amorphous InGaZnO4 of low density (5.53 g/cm³), O atom (bonded to 2 In, 1 Ga and 1 Zn; 3.58 Å from the defect) at an O vacancy holding two H (charge +2; as one H on metal and a hydroxyl; the missing O was bonded to 2 In and 2 Zn; nearest metals In at 1.9 Å, In at 2.1 Å, Zn at 2.4 Å, Zn at 3.1 Å and Ga at 3.6 Å) by r²SCAN (remark: such values missed their lab check; a learned potential made the glass) → quadrupole coupling C_Q of ¹⁷O 2.23 MHz, field-gradient asymmetry η 0.58